Calculated properties

When LaZnB5O10 [P21/c, no. 14] is calculated with r²SCAN, the formation energy is -2.73 eV atom⁻¹.
We ran r2SCAN+rVV10 on Na2Pb3ZrTe6 [C2/m, no. 12] and found that its formation energy is -0.78 eV atom⁻¹.
When NaTmMgCl6 [P-31c, no. 163] is calculated with r2SCAN+rVV10, the formation energy is -2.43 eV atom⁻¹.
We ran r²SCAN on RbAgRe2O8 [C2/m] and found that its formation energy is -1.69 eV atom⁻¹.
When C30H20Co2N6O8 [P-1] is calculated with r2SCAN+rVV10, the formation energy is -0.26 eV atom⁻¹.
When Mn4Co8Al3Ge [R-3m, no. 166] is calculated with r²SCAN, the formation energy is -0.34 eV atom⁻¹.
When YCr6Ge6 [Amm2] is calculated with r²SCAN, the formation energy is -0.19 eV atom⁻¹.
We ran r²SCAN on Nb3Sb(PO4)6 [Pc] and found that its formation energy is -2.48 eV atom⁻¹.
When C9H3BrOS2 [P-1] is calculated with r2SCAN+rVV10, the formation energy is 0.07 eV atom⁻¹.
When BiAlO3 [P4mm, no. 99] is calculated with r²SCAN, the formation energy is -2.26 eV atom⁻¹.
We ran r2SCAN+rVV10 on C24H24FeN6O2S2 [P-1, no. 2] and found that its formation energy is -0.08 eV atom⁻¹.
We ran r2SCAN+rVV10 on Cs2AsH [Cmcm] and found that its formation energy is -0.50 eV atom⁻¹.
When Hf4Fe3Zn [P4/mmm] is calculated with r²SCAN, the formation energy is -0.16 eV atom⁻¹.
When Ti2MoC2 [C2/m, no. 12] is calculated with r²SCAN, the formation energy is -0.66 eV atom⁻¹.
When CuScOTe [P4/nmm] is calculated with r²SCAN, the formation energy is -1.83 eV atom⁻¹.
We ran r²SCAN on HfTiSbP [P63mc, no. 186] and found that its formation energy is -1.06 eV atom⁻¹.
We ran r2SCAN+rVV10 on K2CaMgP2 [Ibam, no. 72] and found that its formation energy is -0.88 eV atom⁻¹.
When Co5Ir4 [I4/mmm, no. 139] is calculated with r²SCAN, the formation energy is 0.07 eV atom⁻¹.
When CuZnBr3 [C2/m, no. 12] is calculated with r2SCAN+rVV10, the formation energy is -0.69 eV atom⁻¹.
We ran r2SCAN+rVV10 on Tl3U3NpS8 [R-3m] and found that its formation energy is -1.46 eV atom⁻¹.
When Tm6Cu16Al7 [Fm-3m, no. 225] is calculated with r²SCAN, the formation energy is -0.42 eV atom⁻¹.
We ran r2SCAN+rVV10 on Na3Er3ThTe8 [R-3m, no. 166] and found that its formation energy is -1.51 eV atom⁻¹.
When La2Ir4Ge3Si [P-4m2, no. 115] is calculated with r²SCAN, the formation energy is -0.92 eV atom⁻¹.
We ran r2SCAN+rVV10 on Ba2RhSb [Amm2, no. 38] and found that its formation energy is -0.74 eV atom⁻¹.
When LaNiIn [C2/m, no. 12] is calculated with r²SCAN, the formation energy is -0.54 eV atom⁻¹.
When TlNpGeO5 [C2/c, no. 15] is calculated with r²SCAN, the formation energy is -2.25 eV atom⁻¹.
When CdNp4O12 [P-1, no. 2] is calculated with r²SCAN, the formation energy is -2.89 eV atom⁻¹.
When La2PtGe3 [Fmmm] is calculated with r²SCAN, the formation energy is -1.05 eV atom⁻¹.
When PtCuAuIn [I-4m2] is calculated with r²SCAN, the formation energy is -0.26 eV atom⁻¹.
We ran r²SCAN on Na4Y3US8 [R-3m, no. 166] and found that its formation energy is -2.04 eV atom⁻¹.
When RbBeGaBr4 [P21/m, no. 11] is calculated with r2SCAN+rVV10, the formation energy is -1.24 eV atom⁻¹.
When Y12Ni6P [Im-3, no. 204] is calculated with r²SCAN, the formation energy is -0.36 eV atom⁻¹.